Simulation summary

We ran PBEsol on the Se_S-H_i complex in 2H-moly disulfide (P6_3/mmc) (2H polytype, at the measured lattice, charge -1, Cs symmetry, local vibrational mode: the highest of 3, mainly a stretch of S-H) (remark: rough, as the stretch pulls hard on its neighbours) and found that its vibrational frequency in the harmonic approximation is 1412 1/cm. We ran PBEsol (partly with r2SCAN force constants) + T-matrix and Boltzmann transport on B_i in IGZO (ZnInGaO4) (R3m) (modeled as ordered, q = +3 defects at 1E20/cm³, no phonon scattering by electrons or holes) (remark: the same calculation in r2SCAN missed its lab check on dopants that give free carriers; the defect's scattering is probably a little low; the real, disordered material conducts heat much less well) and found that its mean inverse phonon lifetime at 0.5 THz from defect-induced force-constant changes alone is 0.33 ns⁻¹, its mean inverse phonon lifetime at 1 THz from defect-induced force-constant changes alone is 8.4 ns⁻¹, its mean inverse phonon lifetime at 1.5 THz from defect-induced force-constant changes alone is 97 ns⁻¹, its mean inverse phonon lifetime at 2 THz from defect-induced force-constant changes alone is 200 ns⁻¹, its mean inverse phonon lifetime at 3 THz from defect-induced force-constant changes alone is 120 ns⁻¹ and its mean inverse phonon lifetime at 4 THz from defect-induced force-constant changes alone is 120 ns⁻¹. When the reaction [Cu(H2O)4]⁺ + C5H10NO2S⁻ ⇌ [Cu(C5H10NO2S)(H2O)2] + 2 H2O in aqueous solution (ligand, in any protonation state: L-methioninate) is calculated with ωB97M-V/SMD//B3LYP-D4 with 12 explicit outer waters plus a DLPNO-CCSD(T) correction found without them (remark: the same calculation in ωB97M-V/SMD missed its lab check; the method's mean absolute error on like measurements is 2.3 log units), the log10 of the association constant at 25 °C is 9.8. We ran HSE06 on interstitial O near the interface of Al2O3 on cation-terminated In0.5Ga0.5As(001) (3.0 Å into the In0.5Ga0.5As from interface 2, the lower cation-terminated (001) face of In0.5Ga0.5As against Al2O3, bonded to 1 As + 1 Ga at charge 0, bonded to 2 Al + 1 Ga at charge -2) (remark: one site in one model) and found that its net spin moment, q = 0 is 0.00 μB, its shortest bond length of the O atom, to As, charge state 0 is 1.756 Å and its IAO partial charge on O (charge state 0) is -0.82 e. When the gas-phase ligand exchange NbH3Cp2 + AlCl3 → NbH2Cp2Cl + AlHCl2 is calculated with transition-state theory with Eckart tunneling on ωB97M-V//ωB97X-D3(BJ) (remark: not checked against measurements; overstated, as the saddle lies below the reactants; the pair may be trapped as a complex), the log10(k∞/cm³ molecule⁻¹ s⁻¹) at 100 °C is -18.3, the log10(k∞/cm³ molecule⁻¹ s⁻¹) at 200 °C is -16.3, the log10(k∞/cm³ molecule⁻¹ s⁻¹) at 300 °C is -15.4 and the log10(k∞/cm³ molecule⁻¹ s⁻¹) at 400 °C is -15.2. We ran HSE06 on Y on Ti's site next to interstitial H in anatase TiO2 (I41/amd) (charge +1, spin 1/2, about Cs symmetry, nucleus: O with 3 Ti at 1.92 to 2.00 Å, 2.67 Å from the atom with the most spin, mean of 2 alike) (remark: a lower, rearranged state exists) and found that its oxygen-17 hyperfine interaction tensor eigenvalue closest to zero is -3.39 MHz, its ¹⁷O A-tensor eigenvalue of intermediate magnitude is -3.50 MHz, its oxygen-17 hyperfine interaction tensor eigenvalue farthest from zero is -22.3 MHz and its core-polarization contribution to the ¹⁷O isotropic hyperfine coupling constant is 5.14 MHz. When an isolated Ir adatom on strained Al(111) (in-plane εxx = εyy = −1.5%) is calculated with r2SCAN+rVV10 (remark: this method missed its lab check on metal adatoms), the adatom binding energy relative to the free atom (negative = bound) is -6.638 eV. We ran r2SCAN on an O atom (bonded to 3 Ga; 2.68 Å from the defect) at an O vacancy with two H 3.9 and 4.1 Å away (charge 0; as two H on metals; the missing O was bonded to 3 Ga; the metals nearest to the vacant site are Ga at 2.1 Å, Ga at 2.1 Å, Ga at 2.8 Å, Ga at 2.9 Å and Ga at 2.9 Å) in amorphous indium gallium oxide with an atomic In:Ga ratio of 1:5 (remark: not checked against measurements; a learned potential made the glass; includes a lasting rearrangement of the glass; with the core hole its sign may differ) and found that its O 1s binding energy shift without final-state effects, relative to the O average in the defect-free film is 0.20 eV and its initial-state O 1s core-level binding energy shift relative to the same atom in the defect-free structure is 0.26 eV. When the elementary step MoOF4* → MoF4* + O* on C2H5-covered Mo(110) with 3.6 preadsorbed C2H5 per nm² (cell cross-section 1.12 nm^2) is calculated with optB88-vdW//rev-vdW-DF2 (remark: the same calculation in rev-vdW-DF2 missed its lab check on clean surfaces' barriers), the transition-state energy relative to the gas-phase reactant is -3.52 eV and the change in transition-state energy from the clean surface, with both energies relative to the gas is 0.07 eV. When the reaction Ni(tmeda)Cl* + Al(CH3)3Cl* → Ni(tmeda)(CH3)Cl* + Al(CH3)2Cl* on Al-terminated NiAl(100) (tmeda: tetramethylethylenediamine) is calculated with r2SCAN+rVV10//rev-vdW-DF2 (remark: this method puts whole depositions too far uphill; a bond is so stretched that an adsorbate may be little more than its pieces), the reaction energy for separately adsorbed reactants and products is 0.68 eV. We ran ωB97X-D3(BJ) on the product-side complex in the gas-phase protolytic ligand exchange Rh(CH2CHCH2)(CO)2 + PH3 → Rh(PH2)(CO)2 + CH3CHCH2 (2S+1 = 1) and found that its ΔS(298 K, 1 bar) relative to separated reactants is -137.5 J/(mol K) and its net Hirshfeld charge on the first reactant moiety is 0.14 e. When an intermediate of the gas-phase protolysis WH2Cp2 + PH3 → WH(PH2)Cp2 + H2 (S = 0, its only reacting bonds being the original W–H and the newly formed W–P) is calculated with PBE0-D3(BJ)//ωB97X-D3(BJ) (remark: not checked against measurements), the enthalpy minus the summed enthalpies of the isolated reactants, all at 298 K is 158.6 kJ/mol. When an O atom (bonded to 1 In and 2 Ga at 1.85 to 2.17 Å) in amorphous In-Ga oxide (In:Ga = 2:1) (defect-free, quenched sample 6) is calculated with r2SCAN (remark: such values missed their lab check; a learned potential made the glass), the ¹⁷O quadrupole coupling C_Q (eQV_zz/h) is 5.83 MHz and the electric-field-gradient (EFG) asymmetry η is 0.52. When a bilayer of GaSe-type GaInSe2 (Se-In-Ga-Se from the bottom) on SnSe2 in AbC AbbA stacking (stacking sequence read from the bottom up, capital letters denote anions, lattice-matched by strain) is calculated with rev-vdW-DF2 (remark: not checked against measurements), the VBM relative to the vacuum level above is -5.786 eV and the conduction band edge with respect to the vacuum level above the slab is -5.192 eV. We ran rev-vdW-DF2 on the reaction Si3H8* → SiH3SiHSiH3* + H* on Si-terminated IrSi(011) (axes b < a < c) precovered with 2.5 CH2CHCH2 per nm² (cell cross-section 1.57 nm^2) (remark: this method missed its lab check on clean surfaces' barriers; the layer rearranges into a higher form than its reference, and a lower one may exist) and found that its transition-state energy relative to the gas-phase reactant is 0.39 eV. When the F_O-Ti_Hf complex in ordered Hf0.5Zr0.5O2 (Pc) (chemically ordered alloy, most stable configuration at every charge state) is calculated with DD-r2SCAN (remark: not checked against measurements), the E(0/-1) - E_VBM is 5.15 eV, the pressure derivative of the (0/-1) level position above the valence-band maximum is 25 meV/GPa and the pressure coefficient of the (0/-1) transition level relative to the conduction band, as depth below the CBM is -12 meV/GPa. When aqueous oxalic acid attack breaking the Zr-O bond of Zr(OH)3-OZr(OH)3 (ZrO2 cluster model) (3 addl. explicit H2O, 1 M etchant, alt. path (not lowest found), ligand association at the metal first) is calculated with r2SCAN-D4/SMD//B3LYP-D4 (remark: this method missed its lab check; the vibrations don't confirm a saddle; the metal has fewer neighbors than in many solids, so may react far more easily than its film; the metal may hold too few waters; ωB97M-V's barriers on metals are below measured ones; forms with a further bridge, which can be much lower, were left out), the Gibbs energy of activation at 25 °C taken as the largest increase from the reactants or any preceding minimum is 48.8 kJ/mol. We ran transition-state theory with Eckart tunneling on ωB97M-V//ωB97X-D3(BJ) on the gas-phase reaction Rh(hfac)(CO) + CH4 → RhH(hfac)(CH3)(CO) (hfac: hexafluoroacetylacetonate) (remark: this method missed its lab check on rates; overstated, as the saddle lies below the reactants; may be far slower at low pressure) and found that its high-pressure-limit log₁₀(reaction efficiency per collision) at 100 °C is -1.2, its high-pressure-limit log₁₀(reaction efficiency per collision) at 200 °C is -1.7, its high-pressure-limit log₁₀(reaction efficiency per collision) at 300 °C is -2.1 and its high-pressure-limit log₁₀(reaction efficiency per collision) at 400 °C is -2.3. When outward diffusion of N at the Si-terminated C54-TiSi2(111) surface (axes a < b < c, the most weakly bound atom of an adsorbed layer of 4.4 N atoms/nm² (3 per cell), with the others left on the surface, from its most stable site 2.15 to 4.3 Å deep to that up to 2.15 Å deep) is calculated with BEEF-vdW on rescaled rev-vdW-DF2 geometries (remark: not checked against measurements; the clean surface is partly reconstructed; a lower route may have been missed; not the effective barrier, as the route passes a lower minimum that would trap the atom), the ETS − EIS without zero-point energy is 0.60 eV. When one impact of a neutral 50 eV Ar atom on Si(100)-(2×1):H with one H per dimer Si atom (incident at 55° from the normal, on a line that passes 1.07 Å from H 1.4 Å above the top and 1.85 Å from Si at the top, slab at 0 K, depths below the host's highest atom, negative above it) is calculated with r2SCAN molecular dynamics (remark: one trajectory, not a mean), the kinetic energy of the substrate at t = 27.7 fs is 1.31 eV, the kinetic energy of the substrate at t = 32.4 fs is 2.55 eV, the kinetic energy of the substrate at t = 41 fs is 12.06 eV, the kinetic energy of the substrate at t = 53.2 fs is 28.54 eV, the kinetic energy of the substrate at t = 96.1 fs is 19.56 eV and the kinetic energy of the substrate at t = 134.6 fs is 13.44 eV. When Sb diffusing by the vacancy mechanism in Ru2Al3 (I4/mmm) (starting from Sb_Ru + V_Ru, lowest-energy pair with Sb moved to the Al site) is calculated with RPBE on r2SCAN geometries (remark: not checked against measurements; the host rearranges differently round the pair and the lone vacancy), the impurity–vacancy binding energy (positive if attractive) is 0.84 eV. We ran HISS on an O dangling bond (backed by two Hf) with added H near the interface of amorphous HfO2 on monolayer MoS2 (1.5 Å into the amorphous HfO2 from interface 2) (remark: one site in one model; shallow levels aren't counted; a lower structure may be missing) and found that its stable charge state across the band gap of monolayer MoS2 is 0.00 e. When a loss peak (mostly the O-H stretch of hydrogen-bonded OH2 bonded to Mg) in the infrared difference spectrum (after less before, reacting groups only, field normal to the surface, 20 cm-1 line width) of the step Mg-O-H* + Hf(NMe2)4 → Mg-O-Hf(NMe2)3* + HNMe2 (earlier: MgCp2 binds at O-H and loses Cp as CpH, then H2O replaces the grafted group's Cp with OH, releasing CpH) on (101) surface of α-cristobalite SiO2 with 4.9 Q³ silanols/nm² (supercell cross-section 1.6 nm²) is calculated with r2SCAN+rVV10 (remark: such values missed their lab check in r2SCAN+rVV10; other bonds also changed, which the equation doesn't show; the product may have lower forms), the vibrational frequency in the harmonic approximation is 3255 1/cm. When S-site-doped 2H-MoS2 (P63/mmc) with an atomic ratio Te/(S + Te) of 2.08% (7.7×10²⁰ cm⁻³) (layered bulk, neutral dopants in a periodic supercell, undoped r2SCAN+rVV10 lattice parameters, without SOC) is calculated with TASK on r2SCAN+rVV10 geometries (remark: not checked against measurements), the Ω_cell × rms electron–dopant matrix element Mkk′ for k and k′ 1.32 Å⁻¹ apart at 0.00 eV from the band edge is 64 eV Å³.